Simulation summary

[LDA] beta-KBH₄(100) slab, 11.6 Å film (remark: doubtful: it includes the strain energy of another functional's geometry): surface energy σ = 0.28 J/m²
[r2SCAN] monoclinic Y₂CrMnO₆ (yttrium chromium manganese oxide) in P2₁/c, (010) surface plane, 8.5 Å film (remark: not the ground state): surface energy σ = 1.36 J/m²